Computed values

Task: estimate the PBEsol on HSE06 geometries result for the Al–Ti complex (Al_{Hf}–Ti_{Hf}) in ordered Hf0.5Zr0.5O2 [No. 7] (polar orthorhombic phase, Hf and Zr in alternate (001) planes, charge -2, spin 1/2, about C1 symmetry, nucleus: Zr with 7 O at 2.05 to 2.24 Å, 3.39 Å from the atom with the most spin) (remark: hardly checked against measurements for such a metal; the isotropic part lacks core polarization).
Answer: anisotropic component (A∥ − A_iso)/2 of the ⁹¹Zr hyperfine tensor 0.06 MHz

Q: What does PBEsol on HSE06 geometries give for the Ga–N complex (Ga_{Zr}–N_{O}) in monoclinic zirconium oxide [No. 14] (charge +3, spin 1/2, on the O site with 3 Zr at a mean 2.09 Å, about C1 symmetry, nucleus: Zr with 7 O at 2.03 to 2.43 Å, 3.44 Å from the atom with the most spin) (remark: the isotropic part lacks core polarization)?
A: The anisotropic component (A∥ − A_iso)/2 of the ⁹¹Zr hyperfine tensor is -1.32 MHz.